First-principles data

compound & symmetry & system & method & remark & ionization energy [eV] & expt. \\
\hline
BaMgC2O6 & R-3m & (11-20) surface, 5.1 Å film & GGA-PBE & - & 6.36 & - \\
aluminum tantalate (AlTaO4) & C2/m & (100) slab, 17.4 Å thin film & DFT-LDA & - & 7.94 & - \\
ScInO3 & R3c & (11-20) surface, 10.8 Å film & vdW-DF & - & 6.58 & - \\
In2GaAs3 & Imm2 & (100) slab, 8.4 Å thin film & PW91 & - & 4.95 & - \\
YScInN3 & I4mm & (110) slab, 9.4 Å thin film & r²SCAN & - & 3.78 & - \\
LiAgF4 & P21/c & (001) surface, 12.1 Å film & HSE06@PBE & - & 10.22 & - \\
disilicon dinitride oxide (Si2N2O) & Cmc21 & (110) slab, 14.1 Å thin film & GGA-PBEsol & - & 6.76 & - \\
ZrAsBr & P3m1 & free-standing 2D crystal, 3-layer-thick film & PBE+D3(BJ) & doubtful & 3.95 & - \\
ordered ZnS0.8Te0.2 & I-4m2 & (100) slab, 5.9 Å thin film & DFT-LDA & - & 5.18 & - \\
1T-Sc2CCl2 & - & free-standing 2D crystal, 1 ML & r²SCAN & - & 6.13 & - \\
gallium antimonide (GaSb) & - & (110) slab, 8.8 Å thin film & HSE & - & 4.92 & ionisation energy = 4.79 eV (single crystal, (110) face, 1x1 surface) \\
hafnon (hafnium silicate) & - & (110) slab, 9.2 Å thin film & GGA-PBEsol & - & 7.78 & - \\